LiMnCoSb (space group F-43m) by DFT (PBE) -> mean atomic volume 14 Å3/atom
Sr2CrOsO6 (space group R-3) by r²SCAN+U -> ρ_calc 7.16 g/cm3, energy above the lowest-energy combination of other phases -75 meV/atom
TiPdAs (space group P-62m) by r²SCAN+rVV10 -> magnetic moment 0.0 μ_B/atom
Ta2Ru4BeAs (space group P4/mmm) by r2SCAN meta-GGA -> magnetic moment 0.1 μ_B/atom